DFT results

| Compound | System | Method | Remark | Result |
|---|---|---|---|---|
| TiCl4 adsorbed on bare monoclinic ZrO2(001) | coverage 0.93 per nm², intact | HSE06-D3//r2SCAN+rVV10 | not checked against measurements; the surface is metastable, as it has a lower form; at best metastable, as a reacted form is lower in r2SCAN+rVV10 | ΔE_ads (negative means binding) -3.40 eV |
| cyclo[CH(SiI3)CHCHCHCH] adsorbed on Ni-terminated δ-Ni2Si(100) (axes b < a < c) | - | rev-vdW-DF2 | this method missed its lab check | binding energy to the surface (negative if bound) -2.73 eV; ΔE_form (ref. HI(g), SiH4(g), CH4(g), H2(g)) 1.08 eV |
| CF4/Ru(0001), clean surface | molecularly adsorbed at 0.99 per nm² | r2SCAN+rVV10 | this method missed its lab check | ΔE_ads (negative means binding) -0.24 eV |
| ZrCp(NMe2)3 adsorbed on α-quartz SiO2(0001) with 9.7 geminal silanols per nm² | molecularly adsorbed at 0.70 per nm² | RPBE-D3//r2SCAN+rVV10 | the same calculation in r2SCAN+rVV10 missed its lab check | ΔE_ads (negative means binding) -0.72 eV |
| AlMe2Cl adsorbed on bare rutile TiO2(110) | molecularly adsorbed at 0.87 per nm² | rev-vdW-DF2//r2SCAN+rVV10 | not checked against measurements; depends on the slab's thickness; counts from the monomer, though the vapour can be largely dimers | ΔE_ads (negative means binding) -1.81 eV |
| InMe3 adsorbed on hydroxylated bixbyite Y2O3(111), with 3.1 bridging OH per nm² | molecularly adsorbed at 0.52 per nm² | ωB97M-V//r2SCAN+rVV10 | not checked against measurements | ΔE_ads (negative means binding) -1.96 eV |
| atomic O adsorbed on bare amorphous InGaZnO4 | coverage 0.86 per nm² | HSE06-D3//r2SCAN+rVV10 | not checked against measurements; one small patch, and a learned potential made the glass; a bond of the surface opens | ΔE_ads (negative means binding) -2.22 eV; adsorption energy per half O2 molecule consumed, free O2 as reference 0.50 eV |
| HfCl4* on m-HfO2(001) fluorinated with 7.6 bridging F per nm² | molecularly adsorbed at 0.95 per nm² | rev-vdW-DF2//r2SCAN+rVV10 | not checked against measurements; one of several forms of this termination; the surface is metastable, as it has a lower form | ΔE_ads (negative means binding) -2.06 eV |
| ZrCl4 on the (0001) face of β-Si3N4 with surface densities of 6.0 nm⁻² F and 6.0 nm⁻² NH | molecularly adsorbed at 0.67 per nm² | HSE06-D3//r2SCAN+rVV10 | not checked against measurements | ΔE_ads (negative means binding) -0.79 eV |
| Al(CH3)3/Mo(110) | - | RPBE//rev-vdW-DF2 | the same calculation in rev-vdW-DF2 missed its lab check; some starts fell apart, so it may be short-lived | binding energy to the surface (negative if bound) -0.57 eV; E_f [reference phases: Al(s), CH4(g), H2(g)] 1.54 eV |
| InMe3 adsorbed on Ir(111), with a quarter layer of O in fcc hollows (2×2) | molecularly adsorbed at 0.98 per nm² | vdW-DF2 | not checked against measurements; at best metastable, as a reacted form is lower in r2SCAN+rVV10 | ΔE_ads (negative means binding) -0.71 eV |
| CH3F adsorbed on hydroxylated α-Al2O3(0001), with 15.3 bridging OH per nm² | coverage 0.73 per nm², intact | rev-vdW-DF2//r2SCAN+rVV10 | not checked against measurements | ΔE_ads (negative means binding) -0.30 eV |
| O3 adsorbed on OH-terminated 4H-SiC(0001), with one OH on each top Si atom | molecularly adsorbed at 1.02 per nm² | HSE06-D3//r2SCAN+rVV10 | not checked against measurements; the gap nearly closes, so it's sensitive to the cell and method; an idealized termination | ΔE_ads (negative means binding) -0.12 eV |
| acetylacetone (enol) adsorbed on Si(100)-(2×1), with one OH and one H on each dimer, and every OH on the same side of the row | coverage 0.85 per nm², intact | CCSD(T)-corrected RPA+rSE//r2SCAN+rVV10 | not checked against measurements; at best metastable, as a reacted form is lower in r2SCAN+rVV10 | ΔE_ads (negative means binding) -0.68 eV |
| SiH2(NHtBu)2 adsorbed on bare cubic TaN(100), distorted | molecularly adsorbed at 0.65 per nm² | rev-vdW-DF2 | the same calculation in r2SCAN+rVV10 missed its lab check; the thin slab distorts; the surface is metastable, as it has a lower form | ΔE_ads (negative means binding) -2.57 eV |
| WOF3/t-WSi2(112) (Si-terminated) | - | r2SCAN+rVV10//rev-vdW-DF2 | the same calculation in rev-vdW-DF2 missed its lab check; some starts fell apart, so it may be short-lived | binding energy to the surface (negative if bound) -3.66 eV; formation energy referenced to solid W and gas-phase HF, H2O and H2 -3.57 eV |
| CO2 on an isolated monolayer of WSe2 | molecularly adsorbed at 0.66 per nm² | HSE06-D3//r2SCAN+rVV10 | not checked against measurements | ΔE_ads (negative means binding) -0.24 eV |
| InMe3 adsorbed on Ge(100)-(2×1), with one OH and one H on each dimer, and every OH on the same side of the row | coverage 0.78 per nm², intact | ωB97M-V//r2SCAN+rVV10 | not checked against measurements; at best metastable, as a reacted form is lower in r2SCAN+rVV10 | ΔE_ads (negative means binding) -1.11 eV |
| NHNH/Rh(211) | - | r2SCAN+rVV10//rev-vdW-DF2 | the same calculation in rev-vdW-DF2 missed its lab check; the slab's lower magnetic state isn't used | binding energy to the surface (negative if bound) -3.02 eV; formation energy relative to NH3(g) and H2(g) 0.56 eV |
| SiMe(NMe2)3 adsorbed on bare Cu(111) | molecularly adsorbed at 1.14 per nm² | rev-vdW-DF2 | the same calculation in r2SCAN+rVV10 missed its lab check | ΔE_ads (negative means binding) -0.66 eV |
| atomic Cl adsorbed on GaN(0001), with three F for every four top Ga atoms | coverage 0.95 per nm² | rev-vdW-DF2//r2SCAN+rVV10 | not checked against measurements; a self-trapped state could be lower; the gap nearly closes, so it's sensitive to the cell and method; the slab has an unscreened polarization field; a bond of the surface opens | ΔE_ads (negative means binding) -1.88 eV; adsorption energy per half Cl2 molecule consumed, free Cl2 as reference -0.47 eV |
| HiPr-amd adsorbed on Co/Si-terminated CoSi2(110) | HiPr-amd: N,N'-diisopropylacetamidine | optB88-vdW//rev-vdW-DF2 | the same calculation in rev-vdW-DF2 missed its lab check | binding energy to the surface (negative if bound) -1.84 eV; formation energy E_f with respect to gaseous CH4, NH3 and H2 4.79 eV |
| Al(CH3CH(CH2)CH3)2(EtCp) adsorbed on Al-terminated RuAl(100) | - | r2SCAN+rVV10//rev-vdW-DF2 | the same calculation in rev-vdW-DF2 missed its lab check | binding energy to the surface (negative if bound) -1.87 eV; E_f [reference phases: Al(s), CH4(g), H2(g)] 11.68 eV |
| SiHMe3 adsorbed on bare Si0.5Ge0.5(100), with buckled dimers (p(2×2)) | molecularly adsorbed at 0.82 per nm² | HSE06-D3//r2SCAN+rVV10 | the same calculation in r2SCAN+rVV10 missed its lab check; one random arrangement of the alloy | ΔE_ads (negative means binding) -1.00 eV |
| ZrCl4 adsorbed on TiN(111), with a full layer of O in the places of the next N | coverage 1.08 per nm², intact | r2SCAN+rVV10 in VASP | not checked against measurements; an idealized termination; at best metastable, as a reacted form is lower in r2SCAN+rVV10 | ΔE_ads (negative means binding) -0.50 eV |